DFT results

When Ba₂CaPb₃S₆ (space group C2/m) is calculated with DFT (LDA) (remark: doubtful: it includes the strain energy of another functional's geometry), the alloy formation enthalpy from the R3̄m parent compounds CaPbS₂ and BaPbS₂ is 12.24 meV per atom.
When BaCa2Pb3S6 (space group C2/m) is calculated with DFT (LDA) (remark: doubtful: it includes the strain energy of another functional's geometry), the alloy formation enthalpy from the R3̄m parent compounds CaPbS₂ and BaPbS₂ is 13.92 meV per atom.